DFT results

Compound & Symmetry & Functional & Fraction of the phonon thermal conductivity carried by interband tunneling at 300 K (r2SCAN BTE) [%] & κ$_L$,max/κ$_L$,min at 300 K (r2SCAN, BTE) & Lattice thermal conductivity along the least conductive direction at 300 K (dispersion-corrected r2SCAN) [W m-1 K-1] & Mean phonon Γ/ω (r2SCAN+vdW, 300 K) [%] & Average κ$_L$ at 300 K (BTE, r2SCAN) [W m-1 K-1] \\
\hline
trigonal In$_2$Mg$_2$S$_5$ & P$\bar{3}$m1 & Boltzmann equation in r²SCAN+rVV10 & 3.06 & 5.90 & 1.34 & 2.4 & 5.73 \\